First-principles data

L12 LaPb3 (Pm-3m) by DFT (LDA) -> DOS within ~0.4 eV of EF 0.570 states/eV per atom
NbAl2 (P6/mmm) by DFT (LDA) -> DOS within ~0.4 eV of EF 0.619 states/eV per atom
Fe8SbAs2P (Imm2) by DFT-r2SCAN -> DOS within ~0.4 eV of EF 0.549 states/eV per atom, spin polarization P close to the Fermi level -32.19 %, maximum local spin moment 3.036 Bohr magnetons
Ni3Ag (Pmm2) by AM05 -> DOS within ~0.4 eV of EF 1.536 states/eV per atom, spin polarization P close to the Fermi level -56.77 %, maximum local spin moment 0.529 Bohr magnetons